{"compound": "InGaZnO4 in the amorphous state", "system": "O atom (bonded to 3 Ga; 3.82 Å from the defect) at an O vacancy (charge 0; the missing O was bonded to 2 In and 1 Zn; nearest metals In at 1.8 Å, In at 1.8 Å, Zn at 2.9 Å, Zn at 3.4 Å and Ga at 3.6 Å)", "method": "HSE06 on r2SCAN geometries", "remark": "such values missed their lab check; a learned potential made the glass", "quadrupole coupling C_Q of ¹⁷O [MHz]": 6.07}